Calculated properties

Q: What does r2SCAN+rVV10 give for the P4/nmm LaCuOSe(100)/P6_3/mmc BaAgP(11-20) interface?
A: The W_sep is 0.93 J/m2, the shortest distance across the interface is 2.28 Å and the interface dipole potential is -0.01 eV.

Task: estimate the r2SCAN+rVV10 result for two-layer WS2 (bulk space group 160).
Answer: normal stiffness 67.6 GPa/nm, shear stiffness 23.0 GPa/nm and vertical distance between the layers' facing surface atoms 3.135 Å

Task: estimate the r2SCAN+rVV10 result for Ir(001) on a PbF2(111) substrate (remark: this method failed a lab check: a work of adhesion's change between two substrates).
Answer: W_sep 1.03 J/m2, interfacial work of adhesion (bounded above by 2γ of the metal) 1.03 J/m2 and wetting angle θ 135 deg

Q: What does r2SCAN+rVV10 give for the Fm-3m Co2FeSi(100)/Ibam SiS2(010) interface?
A: The shortest distance across the interface is 2.22 Å and the interface dipole potential is -1.25 eV.

Q: What does DFT-r2SCAN give for amorphous Al2O3 with a CuTa overlayer (remark: a learned potential made the glass)?
A: The work function Φ of the detached electrode is 4.080 eV and the work of adhesion W_ad for rigid separation is 1.564 J/m2.

Q: What does r2SCAN+rVV10 give for the P6/mmm YCu5(0001)/Pnnm RuP2(010) interface (remark: this method failed a lab check: work of separation)?
A: The W_sep is 3.00 J/m2.

Q: What does r2SCAN+rVV10 give for the F-43m InSb(111)A/R3m MoS2(0001) interface?
A: The W_sep is 0.33 J/m2 and the shortest distance across the interface is 3.23 Å.

Q: What does r2SCAN+rVV10 with HSE06 band edges give for Fm-3m PbSe(111) on P41212 TeO2(110)?
A: The band offset VBM(PbSe) − VBM(TeO2) is 2.25 eV.

Task: estimate the r2SCAN+rVV10 with HSE06 band edges result for an I4_1/amd CaCrO4(101)/P4mm BaTiO3(110) heterostructure.
Answer: band offset VBM(CaCrO4) − VBM(BaTiO3) -1.78 eV and band offset CBM(CaCrO4) − CBM(BaTiO3) -1.51 eV

Q: What does DFT-r2SCAN give for a Re/CdTe(001) Schottky junction?
A: The interfacial energy γ is 1.72 J/m2.

Task: estimate the DFT-r2SCAN result for copper at an interfacial interstitial position in the NiSi(101)/Si(111) contact (incorporated dose: 1.95x10^14 at/cm2) (remark: another sort of site lies lower; a lone dopant may differ; an idealized interface; this method failed its lab check).
Answer: impurity energy at the interface relative to the Si interior -1.80 eV, bulk-to-interface segregation energy ΔE_seg (NiSi bulk reference) -1.83 eV, relative solute energy in bulk NiSi (solute in bulk Si taken as zero) 0.03 eV and change in n-type Schottky barrier height (doped − undoped) 0.10 eV

Q: What does DFT-r2SCAN give for amorphous ZrO2 with a Sb3Mn overlayer (remark: a learned potential made the glass; this method failed a lab check: effective work function on HfO₂)?
A: The effective work function of the metal on the dielectric is 4.447 eV.

Task: estimate the DFT-r2SCAN result for amorphous Ga2O3 on GaAs (remark: a learned potential made the glass; this method failed its lab check).
Answer: density of the dielectric 4.987 g/cm³ and insulator ε_∞ 3.396

Q: What does r2SCAN+rVV10 give for the P2_1/c Bi2O3(10-1)/R-3m Ge4As2Te7(0001) interface?
A: The W_sep is 0.25 J/m2, the shortest distance across the interface is 3.18 Å and the interface dipole potential is -0.22 eV.

Q: What does r2SCAN+rVV10 give for the P6_3/mmc Ti2AlN(10-10)/F-43m AlSb(110) interface?
A: The shortest distance across the interface is 2.56 Å and the interface dipole potential is -0.48 eV.

Q: What does HSE06+SOC give for In0.3125Al0.6875As0.5625P0.4375/In0.5Al0.5As0.1875P0.8125, pseudomorphic on GaAs(001)?
A: The band offset CBM(In0.5Al0.5As0.1875P0.8125) − CBM(In0.3125Al0.6875As0.5625P0.4375) is 0.034 eV, the band offset VBM(In0.3125Al0.6875As0.5625P0.4375) − VBM(In0.5Al0.5As0.1875P0.8125) is 0.142 eV, the calculated band gap E_g of In0.3125Al0.6875As0.5625P0.4375 is 1.949 eV and the calculated band gap E_g of In0.5Al0.5As0.1875P0.8125 is 2.126 eV.

Task: estimate the r2SCAN+rVV10 with HSE06 band edges result for F-43m InSb(110) on P-4m2 CdZnTe2(100) [zincblende (110)] (remark: not checked against measurements).
Answer: band offset VBM(InSb) − VBM(CdZnTe2) 0.76 eV and band offset CBM(InSb) − CBM(CdZnTe2) -0.68 eV

Task: estimate the r2SCAN+rVV10 with dielectric-dependent hybrid r2SCAN band edges result for an I-42d CdSnAs2(101)/I-42d AgGaTe2(101) heterostructure, lattice match 2 (remark: this method missed its lab check).
Answer: band offset VBM(CdSnAs2) − VBM(AgGaTe2) 0.28 eV and band offset CBM(CdSnAs2) − CBM(AgGaTe2) -0.68 eV

Task: estimate the r2SCAN+rVV10 result for the Amm2 BaTiO3(100)/Fm-3m LiCl(100) interface.
Answer: W_sep 0.64 J/m2, shortest distance across the interface 1.99 Å and interface dipole potential -0.71 eV

Task: estimate the r2SCAN+rVV10 with HSE06 band edges result for a P-3m1 Rb2PtC2(10-10)/P4_2/nmc ZrO2(100) heterostructure.
Answer: band offset VBM(Rb2PtC2) − VBM(ZrO2) 3.17 eV and band offset CBM(Rb2PtC2) − CBM(ZrO2) -1.03 eV

Task: estimate the r2SCAN with hybrid band edges result for amorphous Si0.7Ge0.3O2 on 4H-SiC (remark: a learned potential made the glass; this method failed a lab check: barrier for electrons).
Answer: conduction-band offset ΔE_c (Si0.7Ge0.3O2 relative to 4H-SiC) 1.946 eV

Q: What does DFT-HSE06 give for Si(001)/NiSi(212) heterointerface with Sb atoms occupying Si sites (incorporated dose: 1.69x10^14 at/cm2) (remark: a lone dopant may differ; an idealized interface; the same calculation in r2SCAN failed its lab check)?
A: The change in n-type Schottky barrier height (doped − undoped) is -0.21 eV.

Q: What does r2SCAN+rVV10 give for P4/nmm ZrSiS(001) on Fm-3m PbS(110)?
A: The shortest distance across the interface is 3.17 Å and the interface dipole potential is 0.31 eV.

Q: What does DFT-r2SCAN give for P in place of Ge at the interface of PtGe2(100) on Ge(001) (1.55×10¹⁴ per cm²) (remark: the Fermi level reaches a band edge; a lone dopant may differ; an idealized interface; this method failed its lab check)?
A: The change in n-type Schottky barrier height (doped − undoped) is 0.00 eV.

Task: estimate the r2SCAN+rVV10 result for Al3Sc(111) on Ti-ended TiB2(0001) (aluminium diboride structure).
Answer: W_sep 3.87 J/m2, interfacial work of adhesion (bounded above by 2γ of the metal) 3.00 J/m2, wetting angle θ 0 deg and interfacial distance 2.41 Å

Task: estimate the r2SCAN+rVV10 result for the R-3m KLuS2(0001)/P3_221 CaIr2P2(0001) interface.
Answer: W_sep 0.45 J/m2, shortest distance across the interface 3.27 Å and interface dipole potential -2.88 eV

Task: estimate the r2SCAN with HSE06 band edges result for MnSi on Si(111), with segregated P (remark: this method failed its lab check).
Answer: electron Schottky barrier 0.23 eV and hole Schottky barrier 0.89 eV

Task: estimate the r2SCAN+rVV10 result for the Fm-3m Mg2Sn(111)/I4/mmm Pr2O2Te(101) interface.
Answer: W_sep 1.07 J/m2, shortest distance across the interface 1.93 Å and interface dipole potential 1.72 eV

Q: What does r2SCAN+rVV10 give for Fd-3m C(110) on P4/nmm LaCuOSe(101)?
A: The shortest distance across the interface is 1.99 Å.

Task: estimate the DFT-r2SCAN result for amorphous Al2O3 with a crystalline W3Zn overlayer, interfacial oxygen 2 nm⁻² (remark: a learned potential made the glass).
Answer: work function Φ of the detached electrode 4.848 eV and work of adhesion W_ad for rigid separation 2.458 J/m2

Q: What does r2SCAN with hybrid band edges give for a GaN channel with an amorphous In0.7Er0.3O1.5 dielectric (remark: a learned potential made the glass; 4f levels left out)?
A: The valence-band offset ΔE_v (barrier for holes) is 1.359 eV.

Task: estimate the r2SCAN+rVV10 with HSE06 band edges result for R-3m KErTe2(0001) on Fdd2 Sr3As4(010) (remark: 4f levels left out).
Answer: band offset VBM(KErTe2) − VBM(Sr3As4) 0.13 eV and band offset CBM(KErTe2) − CBM(Sr3As4) 0.64 eV